First-principles data

compound; system; functional; remark; result
reaction N2H4* → NH2NH* + H* on Ru(10-15) precovered with 1.2 DMPD per nm²; 1.69 nm² cell, dmpd: 2,4-dimethylpentadienyl; rev-vdW-DF2; "this method missed its lab check on clean surfaces' barriers; any barrier to entering the layer is left out"; transition-state level on the energy profile, with the gas-phase reactant as zero -1.09 eV
amorphous InGaZnO4 cooled from the melt at 270 K/ps; "O atom (neighbours Ga at 1.86 Å (which has 4 O), Zn at 2.01 Å (4 O), Zn at 2.06 Å (4 O), In at 2.43 Å (4 O); 5.17 Å from the defect) at an O vacancy holding one H (charge 0; as H on metal; the missing O was bonded to 2 In and 2 Zn; nearest metals Zn at 1.7 Å, Zn at 1.8 Å, Ga at 2.7 Å, In at 2.7 Å and Ga at 3.3 Å)"; r2SCAN; "not checked against measurements; a learned potential made the glass; it may ionize in a larger cell; this form is never the stable one in HSE06"; "contact hyperfine parameter for O-17 -95.0 MHz; oxygen-17 principal hyperfine parameter A of smallest magnitude -84.0 MHz; ¹⁷O hyperfine principal value (intermediate in magnitude) -84.0 MHz; ¹⁷O hyperfine principal value (largest in magnitude) -116 MHz"
rutile-phase TiO2 containing 1 In and 1 Ta in place of Ti atoms per 16 formula units; lowest arrangement found, stress-free, space group Cm, the ideal rutile cell's axes a ≤ b; PBEsol; "not checked against measurements; the rutile cell can't hold a distortion that may lower it"; "a-axis lattice constant 4.627 Å; lattice parameter b 4.627 Å; unit-cell dimension c 2.971 Å; V/Z 31.80 Å^3; largest cell-angle deviation Δθ_max from 90° 0.1 degrees"
bilayer of PtSSe (S-Pt-Se from the bottom) on PtSSe (Se-Pt-S from the bottom) sliding from AcB CaB to AcB AbC stacking; sites lettered from the bottom, anions in capitals; optB86b-vdW; not checked against measurements; "in-plane lattice parameter a constrained to the monolayer value 3.625 Å; change in the electrostatic potential offset (upper vacuum plateau minus lower) 195.0 mV; switchable P_2D (half the absolute change in vertical dipole per area) 0.863 pC/m; C11 component of the monolayer's 2D stiffness tensor 77.1 N/m; C12 component of the monolayer's 2D stiffness tensor 21.2 N/m"
isolated slab with 3 metal-atom layers built from bulk ferroelectric Pca21 ZrO2 in the (001) orientation; polar axis c, with 1 × (OH⁻ added on the positive face and H⁺ added on the negative face) per 27 Å² cell; one-shot HSE06 on r2SCAN+rVV10 orbitals and geometries; "not checked against measurements; the bare film is only metastable"; E_ads per charge pair put on the faces of the bare film by taking up H2O (negative if favourable) -3.021 eV
Si0.5Ge0.5(100)-(2×1) with one H on each dimer atom, then H replaced by Cl at 4.9 per nm²; recoil ejection of SiCl from the surface, kick along the outward normal to the group SiCl as a whole, which has 3 Si-Ge bonds to the surface and whose Si lies 2.03 Å below the highest atom, 1.22 nm² cell at 0 K, one trajectory after a recoil of 7.965 eV; r2SCAN molecular dynamics; -; "vertical displacement of SiCl at 120.3 fs 3.52 Å; vertical displacement of SiCl at 148.9 fs 4.02 Å; vertical displacement of SiCl at 181.9 fs 4.52 Å"
clean Ti(0001); ordered monolayer of the thiol C12H26S (R-SH → RS* + ½ H2, R = dodecyl), 4.49 molecules per nm², 1 per cell; BEEF-vdW on rev-vdW-DF2 geometries; "this kind of calculation missed its lab check; r2SCAN+rVV10's magnetism here may be an artefact; such changes were mostly too negative; without spin, though the layer may be magnetic"; work function change upon coating -1.83 eV
reaction of H2O2 with Sc(OH)F(H2O)–OSc(OH)2(H2O) (model compound for Sc2O3) in water that cleaves the Sc–O linkage but not the reagent's O–O bond; 3 further explicit waters, etchant at 1 mol/L, a path on which the metal first binds the new group; r2SCAN-D4/SMD//B3LYP-D4; "this method missed its lab check; the change with temperature is unreliable; the metal has fewer neighbors than in many solids, so may react far more easily than its film; the metal may hold too few waters; ωB97M-V's barriers on metals are below measured ones; forms with a further bridge, which can be much lower, were left out"; log10 of the Eyring rate constant per bond (s⁻¹) at 80 °C and 1 M etchant 6.8